cubic K2SnH6 (Fm-3m) was studied in r²SCAN0, where its calculated electronic band gap equals 3.19 eV.
Within SevenNet-l3i5 (machine-learned potential), tetragonal CaRhNiGa2 (I-4m2) is found to have a Voigt–Reuss–Hill shear modulus of 21.58 GPa, a Hill-averaged Young's modulus of 59.71 GPa, an elastic stiffness coefficient c11 of 113.4 GPa, an elastic stiffness coefficient c12 of 65.66 GPa, an elastic stiffness coefficient c13 of 74.73 GPa and an elastic stiffness coefficient c33 of 114.3 GPa.